DFT results

reaction Zr(CH3O)(MeCp)2* → Zr(CH3O)(MeCp)* + (MeCp)* on Si-terminated ZrSi2(021) (axes c < a < b) / rev-vdW-DF2 (remark: a much lower path may exist) / Zr-C bond length in the transition state (breaking bond) 2.61 Å / ν‡ (magnitude of the imaginary frequency, fixed slab) 37 1/cm / Q$_{ads}$^TS (Bader, net) -0.08 e / ZPVE correction to the forward barrier height -0.10 eV